crystal & space group & system & functional & remark & result \\
\hline
stepped silicon (001)-(2×1) surface, nonrebonded SB edge structure, all other surface sites capped by H & - & reaction SiH3Cl(g) → SiH3* + Cl* (dissociative adsorption) at two neighbouring atoms of a step's edge (bare Si and bare Si), 4.73 nm² cell & HSE06-D3(BJ)//r2SCAN+rVV10 & not checked against measurements & adsorption energy before reaction, E(adsorbed) − E(separated) -0.45 eV; reaction energy from separated reactants to product -2.53 eV \\
Al-Ni compound Al₃Ni & Pnma, No. 62 & 0.2 at.% excess Al & RPBE + dilute-defect thermodynamics & the same calculation in r2SCAN missed its lab check on diffusion in compounds; a lower path may exist & effective diffusion activation energy, Ni vacancy mechanism, c direction, 300 °C, including vacancy formation and migration 2.38 eV; Q_eff ∥ c (300 °C, Al antisite-vacancy pair, formation + migration) 2.65 eV; Q_eff ∥ c (300 °C, Ni antisite-vacancy pair, formation + migration) 4.82 eV \\